Calculated properties

At the GGA-PBE level, IrNi<sub>3</sub>Si<sub>4</sub> [Pm] shows a smallest first-neighbour distance of iridium of 2.364 Å and a first-shell Ir bond distance (max.) of 2.814 Å.
At the r²SCAN level, IrCuAl [C2/m] shows a smallest first-neighbour distance of iridium of 2.506 Å and a first-shell Ir bond distance (max.) of 3.015 Å.
At the GGA-PBEsol level, Ti<sub>2</sub>IrPtSi<sub>4</sub> [Pm] shows a smallest first-neighbour distance of iridium of 2.397 Å and a first-shell Ir bond distance (max.) of 2.577 Å.
According to GGA-PBEsol, Na<sub>4</sub>RuIrO<sub>6</sub> [C2] has a smallest first-neighbour distance of iridium of 2.047 Å and a first-shell Ir bond distance (max.) of 2.056 Å.
According to GGA-PBEsol, IrMn [C2/m] has a smallest first-neighbour distance of iridium of 2.603 Å and a first-shell Ir bond distance (max.) of 2.683 Å.
At the r²SCAN level, RuIrO<sub>4</sub> [Cmmm] (remark: doubtful) shows a smallest first-neighbour distance of iridium of 1.966 Å.
At the GGA-PBEsol level, IrCoSi2 [P21] shows a smallest first-neighbour distance of iridium of 2.393 Å and a first-shell Ir bond distance (max.) of 2.866 Å.
According to GGA-PBE, IrPtNi2Si4 [Pm] has a smallest first-neighbour distance of iridium of 2.340 Å and a first-shell Ir bond distance (max.) of 2.855 Å.
At the r²SCAN level, IrPt<sub>3</sub>Si<sub>4</sub> [Pm] shows a smallest first-neighbour distance of iridium of 2.401 Å and a first-shell Ir bond distance (max.) of 2.951 Å.
According to PBE+D3(BJ), IrCuAs<sub>2</sub>I<sub>2</sub> [P2<sub>1</sub>/c] has a smallest first-neighbour distance of iridium of 2.567 Å and a first-shell Ir bond distance (max.) of 2.601 Å.
At the GGA-PBE level, RuIr<sub>2</sub>Co [C2/m] shows a smallest first-neighbour distance of iridium of 2.645 Å and a first-shell Ir bond distance (max.) of 2.698 Å.